Computed values

1. the gas-phase protolysis Pt(acac)2 + CH3CH(CH3)OH → Pt(CH3CH(CH3)O)(acac) + Hacac, Hacac: acetylacetone (enol), acac: acetylacetonate: r²SCAN-D4//ωB97X-D3(BJ) (remark: the same calculation in ωB97M-V missed its lab check on activation energies; the saddle lies below the separated products) ΔH‡ (298 K, singlet path, vs. separated reactants) 99.4 kJ/mol
2. amorphous In-Ga oxide (In:Ga = 1:5), 108 O atoms, defect-free, quenched sample 5: r²SCAN (remark: not checked against measurements; a learned potential made the glass) standard deviation of the initial-state O 1s core-level shift across atoms 0.36 eV, minimum initial-state O 1s binding energy shift relative to the mean -0.90 eV, highest initial-state O 1s core-level shift (CLS) with respect to the atoms' mean binding energy 0.70 eV
3. reaction Ru(C6H6)(chd)* → Ru(cyclo[CH2CHCHCHCHCH])(C6H6)* + H* on Ru(10-15) precovered with 5.9 O per nm², 1.69 nm² cell, chd: 1,3-cyclohexadiene: harmonic transition-state theory on RPBE//rev-vdW-DF2 (remark: the barrier may be far too high, as the path may not begin at the reactant's lowest pose; the layer rearranges into a higher form than its reference, and a lower one may exist; the search may have missed a lower arrangement of the layer; the barrier may be too low, as DFT didn't follow the whole path; may be too fast, as any rise to the separated fragments isn't counted) log10 of the reactive sticking coefficient at 300 °C, neglecting site blocking by the layer -7.2
4. TiSi2O6 (amorphous), one CH4 molecule, at one cell's lowest site, centred 3.2 Å from the nearest atom of the undisturbed glass, closest contact H to O 2.72 Å, at rest: r²SCAN+rVV10 (remark: a learned potential made the glass) 13th largest harmonic wavenumber of the guest species with the host immobilized 110 cm⁻¹, 14th largest harmonic wavenumber of the guest species with the host immobilized 100 cm⁻¹, 15th largest harmonic wavenumber of the guest species with the host immobilized 70 cm⁻¹
5. OH* on Al/Ru-terminated RuAl(110), 1.01 nm² cell: rev-vdW-DF2 (remark: not checked against measurements; the surface itself rearranges; at best metastable in rev-vdW-DF2; lies above a mixture of thinner and denser layers in rev-vdW-DF2) average formation energy per adsorbed species at 11.8 per square nanometre, relative to H2O and H2 in the gas phase -0.66 eV
6. the reactant complex of the gas-phase ligand exchange Al(CH3CH(CH3)O)(CH3)2 + SiCl(CH3)3 → Al(CH3CH(CH3)O)(CH3)Cl + Si(CH3)4, singlet: ωB97M-V//ωB97X-D3(BJ) (remark: not checked against measurements) enthalpy at 298 K with respect to the infinitely separated reactants -38.7 kJ/mol
7. Cl on Se's site beside a vacancy of Se in the same plane in free-standing monolayer 2H-MoSe2: r²SCAN+rVV10 (remark: not checked against measurements) E_f(q = 0), Cl2 gas and solid Se references 3.00 eV
8. amorphous In-Ga-Zn oxide (In:Ga:Zn = 1:4:1), O atom (bonded to 2 Ga and 2 Zn; 2.64 Å from the defect) at an O vacancy holding one H (charge +1; as H on metal; the missing O was bonded to 1 In, 1 Ga and 2 Zn; nearest metals Zn at 1.9 Å, Zn at 1.9 Å, In at 2.2 Å, Ga at 2.5 Å and Ga at 3.6 Å): LAK on r²SCAN geometries (remark: such values missed their lab check; a learned potential made the glass) ¹⁷O quadrupolar coupling constant C_Q 4.16 MHz
9. Ta(CH3O)4(NH2)* → Ta(CH3OH)(CH3O)3(NH)* on the N-terminated ε-TaN(10-11) surface: optB88-vdW//rev-vdW-DF2 (remark: the same calculation in rev-vdW-DF2 missed its lab check; a bond is so stretched that an adsorbate may be little more than its pieces) ETS − EIS, with the adsorbed reactant as initial state 1.29 eV
10. the reactant complex of the gas-phase insertion ReCl5 + SiF2 → Re(SiClF2)Cl4, triplet: ωB97X-D3(BJ) entropy with respect to the infinitely separated reactants (298 K, 1 bar) -138.4 J/(mol K), Hirshfeld charge of the first reactant fragment 0.16 e, integrated spin density on the atoms of reactant 1 1.98
11. α-quartz GeO2 (P3121), Al on Ge's site next to P on Ge's site, in its lowest form at each charge: HSE06 (remark: not checked against measurements) algebraically smallest eigenvalue of Pij, the elastic dipole tensor, in the 0 charge state (positive if the crystal expands) -3.0 eV, P2 (q = 0), elastic dipole tensor eigenvalue with P1 ≤ P2 ≤ P3 (positive for expansion) -1.8 eV, maximum eigenvalue of the elastic dipole tensor Pij for q = 0 (positive = expansive) 0.6 eV
12. bare monoclinic-phase HfO2 (-111) substrate, surface Hf atom (bonded to 6 O, and to F of the adsorbate; 1.4 Å below the adsorbate-free surface's top heavy atom; one of 2 alike) beside intact adsorbed SiF4, coverage 0.76 per nm²: r²SCAN+rVV10 (remark: at best metastable, as a reacted form is lower) length of the shortest hafnium–oxygen bond 2.09 Å, maximum Hf–O bond length 2.15 Å, substrate–adsorbate bond distance d(Hf–F) 2.32 Å
13. tellurium-doped 2H-WS2 (P63/mmc) at a doping concentration of 2.3×10²¹ cm⁻³ (6.25% of S sites), bulk layered crystal, periodic array of neutral dopants, at the undoped r2SCAN+rVV10 lattice, no spin-orbit coupling: TASK on r²SCAN+rVV10 geometries (remark: the same calculation in HSE06 missed its lab check; other states lie between the host-like edges) calculated Δ(EC − EV) on doping for the host-like band edges -0.129 eV
14. Al-substituted perovskite BaTiO3 (1 Al_Ti + 1 H_i per 8 f.u.), lowest arrangement found, stress-free, space group P1, pseudocubic axes a ≤ b ≤ c: LDA (remark: the same calculation in PBEsol on the r2SCAN+rVV10 structure missed its lab check) high-frequency dielectric constant along a 6.04, high-frequency dielectric constant along b 5.95, optical permittivity ε∞ along c 5.80
15. amorphous multicomponent oxide with In, Ga and Zn cations in a mole ratio of 1:1:2, hydroxyl's O at interstitial H (charge +1): LAK with a full core hole on r²SCAN geometries (remark: such values missed their lab check; a learned potential made the glass; some sites include a lasting rearrangement of the glass) first-moment (centroid) shift ΔE of the O K-edge absorption versus the same atom in the defect-free host, mean for 34 sites 0.91 eV, O K-edge XANES centroid shift vs. the same atom without the defect (min of 34 sites) 0.33 eV, change in centroid energy of an atom's O K-edge absorption on introducing the defect, highest of 34 sites 1.35 eV, SD (1σ) of the shift in O K-edge XANES centroid energy over 34 sites 0.23 eV, ⟨ΔE_centroid⟩ (O K-edge XAS, same atom with defect minus without, mean over the 4 sites bonded to 1 Ga and 1 Zn) 0.82 eV, ⟨ΔE_centroid⟩ (O K-edge XAS, same atom with defect minus without, mean over the 7 sites bonded to 2 In and 1 Zn) 0.87 eV
16. zinc-blende ZnTe, As_Zn defect, charge +1, no free-carrier scattering, 1e20 defects/cm³: HSE06 (partly with r²SCAN force constants) + T-matrix and Boltzmann transport (remark: the same calculation in r2SCAN missed its lab check on dopants that give free carriers; the defect's scattering is probably a little low; from a small supercell, whose images affect the defect strongly) average rate of phonon scattering by defects at 0.5 THz from bond-stiffness changes alone 0.91 ns⁻¹, average rate of phonon scattering by defects at 1 THz from bond-stiffness changes alone 51 ns⁻¹, average rate of phonon scattering by defects at 1.5 THz from bond-stiffness changes alone 63 ns⁻¹, average rate of phonon scattering by defects at 2 THz from bond-stiffness changes alone 35 ns⁻¹